Formula; Symmetry; Method; Shear modulus [GPa]; Young's modulus [GPa]
Sn₂Pt₂Mg; #59; r2SCAN+rVV10; 38; 104
HfScN; #187; DFT (r2SCAN); 84; 208
InY₄N₃; #63; DFT (r2SCAN); 83; 202
TiSr₄N₄; #2; r2SCAN+rVV10; 35; 92
ilmenite-type TiSnO3; R-3; r2SCAN+rVV10; 30; 73
BeSiBiP; #9; DFT (r2SCAN); 52; 125
Ruddlesden–Popper Nb₂SrLi₂O₇; #63; DFT (r2SCAN); 77; 191
In₂BaTe₄; #66; r2SCAN+rVV10; 14; 36